| compound | symmetry | case | functional | remark | result |
|---|---|---|---|---|---|
| Mg2In5Bi intermetallic | Pbam | - | DFT (PBEsol) | - | minimum optical phonon frequency ω_min at the Γ point (imaginary modes negative) 19.48 cm^-1 |
| Ta5Rh | Cmmm | - | DFT (PBEsol) | - | formation energy from the elements -0.20 eV/atom |
| magnesium cadmium mercury sulfide Mg2Cd2HgS5 | Cm | (010) face, 6.1 Å thick film | DFT (r2SCAN) | - | E_surf 0.53 J m⁻² |
| indium gallium tungsten oxide In3Ga3WO12 | R3 | Ga(In)^0, 38 atoms/cell | DD-r²SCANH | - | calculated largest E_g near the Fermi energy 4.601 eV; calculated occupied-unoccupied gap 4.601 eV |
| AgBiTe2 | R-3m | I substituting for Te, 1 in 14 | SevenNet-0 (machine-learned potential) | - | energy of substitution -0.29 eV |
| zirconium palladium telluride Zr6PdTe2 | P-62m | (10-10) face, 13.3 Å thick film | HISS | - | density of states within about 0.2 eV of the Fermi energy 0.721 states/eV per atom |
| BaCoSi | P4/nmm | (100) surface, 5.8 Å film | DFT (r2SCAN) | - | average distance from each atom to its closest neighbor 2.517 Å; film thickness t from the outermost nuclear positions 5.151 Å; minimum interatomic distance 2.213 Å |
| mercury zinc sulfide HgZnS2 | - | (110) slab, thickness t ≈ 8 Å (ordered-cell indices) | DFT (PBEsol) | - | lattice parameter a 6.830 Å; unit cell dimension b 6.830 Å; average distance from each atom to its closest neighbor 2.323 Å; thickness t measured between outermost atomic centres 6.578 Å |
| HgAg2GeSe2Te2 | C2 | Ga(Hg), substituted fraction x = 1/4 | DFT (r2SCAN) | - | energy of substitution -0.16 eV |
| Ni2Pd2Ru4Si5Ge3 | Cm | - | hybrid DFT (HSE06) | - | calculated VBM–CBM gap 0.00 eV |
| titanium tin platinum selenide TiSn2Pt2Se10 | - | two-dimensional crystal | DFT (r2SCAN) | - | lattice parameter a 3.740 Å; unit cell dimension b 32.34 Å; thickness t measured between outermost atomic centres 3.177 Å |
| Y4InSnC2 | P-6m2 | (11-20) surface, 8.9 Å film | hybrid DFT (HSE06) | doubtful | density of states within about 0.2 eV of the Fermi energy 0.349 states/eV per atom |
| calcium platinum silicide CaPt4Si2 | P42/mnm | Si(i)^0, supercell size: 28 atoms, reference: pure elements | hybrid DFT (HSE06) | doubtful: it includes the strain energy of another functional's geometry | formation enthalpy 1.53 eV |
| Ni5Cu7 intermetallic | C2/m | - | DFT (r2SCAN) | - | density of states within about 0.4 eV of the Fermi energy 1.095 states/eV per atom |
| LaHf2Zn9 intermetallic | R-3m | V(Hf)^0, supercell size: 36 atoms, reference: pure elements | DFT (r2SCAN) | - | formation enthalpy 2.01 eV |
| scandium platinum phosphide ScPt5P | P4/mmm | - | DFT-LDA | - | density of states within about 0.4 eV of the Fermi energy 0.237 states/eV per atom |